DFT results

r2SCAN gives rhombohedral NpB$_6$O$_{12}$ (R$\bar{3}$) (remark: the magnetic order is undecided) a max. atomic moment of 1.01 μB, a μ$_{0M}$ of 0.05 T and a FM stabilisation energy against the most favourable competing order of 0.0 meV per magnetic atom.
r2SCAN gives tetragonal ordered Hf$_{0.8}$Ti$_{0.2}$C (I4/m) a formation energy of -1.0 eV/atom.
r2SCAN+rVV10 predicts that the (001) surface of Sc5Se6S2 (P21) has an ionisation energy of 5.7 eV.
In the lab, Al2O3 (alumina) shows a density of 3.9 g/cm³. In the lab, Al2O3 (hR10, R-3c) shows a band gap of 8.7 eV (ceramic, >99% purity). HSE06 predicts that bixbyite aluminum(III) oxide (Ia$\bar{3}$) has a computed minimum direct energy gap of 7.40 eV, a D$_{calc}$ of 3.88 g/cm^3 and a ΔE vs. competing phases of 37 meV/atom.
r2SCAN gives rhombohedral Sc$_2$Al$_2$C$_3$ (R$\bar{3}$m) a volume of 12 Å³ per atom.
HSE06 gives MgCdGe2As4 (I-4) a computed minimum direct energy gap of 1.12 eV and a computed band gap including spin-orbit coupling of 1.05 eV.
r2SCAN+rVV10 gives the (212) surface of TiZnGa2 (P4/mmm) a WF of 4.3 eV.
r2SCAN predicts that hexagonal LiBaAs (P6$_3$/mmc) has a net spin moment of 0.0 μB per atom.
r2SCAN gives Ag7(SeO4)4 (Pm) a formation energy of -0.5 eV/atom.
r2SCAN predicts that rhombohedral BaTiP$_2$ (R$\bar{3}$m) has a volume of 23 Å³ per atom.
r2SCAN gives hexagonal SrNi$_3$In$_2$ (P6/mmm) a D$_{calc}$ of 7.51 g/cm^3, a ΔE vs. competing phases of 109 meV/atom, a cohesive energy of the solid of 3.62 eV/atom and a total DOS at the Fermi energy of 0.39 per eV per atom.
HSE06 predicts that cubic Cs$_4$HfSeS$_3$ (P$\bar{4}$3n) has a computed minimum direct energy gap of 4.01 eV and a computed band gap including spin-orbit coupling of 3.96 eV.
r2SCAN predicts that rhombohedral Ba$_4$AgTa$_3$O$_{12}$ (R$\bar{3}$) has a net spin moment of 0.0 μB per atom.
r2SCAN gives a (11$\bar{2}$0)-oriented surface of rhombohedral NaLiTlMgSbSe$_4$ (R3m) (remark: perhaps lowered by a distortion) a surface energy σ of 0.4 J/m2.
r2SCAN gives alpha-BaCu$_2$S$_2$ a D$_{calc}$ of 5.67 g/cm^3, a ΔE vs. competing phases of 3 meV/atom and a cohesive energy of the solid of 4.27 eV/atom.
r2SCAN predicts that alpha-pentatantalum trisilicide (I4/mcm) (face: (0 0 1)) has an area fraction of {001} facets in the Wulff shape of 1 %.
r2SCAN gives cubic Ag$_2$W$_2$O$_7$ (silver pyrotungstate) (Fd$\bar{3}$m) a net spin moment of 0.0 μB per atom.
an optimally tuned hybrid (PBE-based, with a spin-orbit correction) gives trigonal YCuSe$_2$ (P3m1) an offset of the lowest direct gap above the band gap, calculated with the optimally tuned hybrid of 0.56 eV.
r2SCAN predicts that tetragonal V$_6$ReFe (I4/mmm) has a volume of 13 Å³ per atom.
r2SCAN+rVV10 gives triclinic Cs$_8$Pb$_7$HgBr$_{24}$ (P$\bar{1}$) a D$_{calc}$ of 4.99 g/cm^3, a ΔE vs. competing phases of 17 meV/atom and a cohesive energy of the solid of 3.04 eV/atom.
r2SCAN gives a (001)-oriented surface of monoclinic Ir$_6$Pt$_2$B$_8$I (C2/m) a surface energy σ of 0.0 J/m2.
r2SCAN+U predicts that orthorhombic VO (vanadium(II) oxide) (Pmmn) has a ΔE vs. competing phases of -2 meV/atom.
r2SCAN gives a (0001)-oriented surface of trigonal Co$_3$GeSi$_5$ (P$\bar{3}$m1) (spin-unpolarized) a WF of 4.9 eV.
r2SCAN predicts that tetragonal Co$_4$Pt$_{20}$BP$_3$ (P4/mmm) (remark: the magnetic order is undecided) has a max. atomic moment of 2.48 μB, a μ$_{0M}$ of 0.00 T, an absolute value of the spin polarization at E$_F$ of 0.00 % and a FM stabilisation energy against the most favourable competing order of -2 meV per magnetic atom.
r2SCAN gives a (321)-oriented surface of cubic Ir$_3$Cu$_3$Ga$_8$ (Pm$\bar{3}$m) a surface energy σ of 0.8 J/m2.
r2SCAN+rVV10 gives a (301)-oriented surface of tetragonal PbSeO$_4$ (lead(II) selenate) (I4$_1$/amd) a surface energy σ of 0.4 J/m2.
r2SCAN+rVV10 predicts that tetragonal Mg$_2$GeSe$_4$ (I$\bar{4}$) has a bulk modulus of 37 GPa.
r2SCAN+rVV10 predicts that a (110)-oriented surface of cubic As$_2$S$_3$ (arsenious sulfide) (I2$_1$3) (remark: may be polar) has a surface energy σ of 0.2 J/m2.
r2SCAN gives the (11-1) surface of Mo3GaSi5 (C2) a surface energy σ of 2.1 J/m2.
r2SCAN+D4 gives hexagonal Lu$_2$YC (P6$_3$mc) a formation energy of -0.4 eV/atom.
DD-r2SCANH with spin-orbit coupling gives monoclinic Mo$_9$S$_{26}$ (Cm) a lowest direct band-to-band transition energy minus band gap in DD-r2SCANH of 0.00 eV.
r2SCAN+U predicts that orthorhombic Ca$_8$PbCu$_7$F$_{32}$ (Cmmm) has an α$_V$/3 (r2SCAN+U, full QHA, 300 K) of 18.1 ppm/K and a r²SCAN+U fraction of the positive part of CTE(300 K) compensated by modes with γ$_i$ < 0 of 2 %.